Computed values

HSE06 hybrid DFT run on MgBe2O3 (space group Pbcn, no. 60) finished: cell volume per atom = 8.2 A^3/atom
r2SCAN meta-GGA run on Ti2MoC3 (space group Immm, no. 71), (001) surface finished: specific surface energy = 1.59 J/m2